Simulation summary

Mg4As2Te (#123) was studied in SCAN, where its average DOS within approximately ±0.2 eV of the Fermi level equals 0.420 states/eV per atom.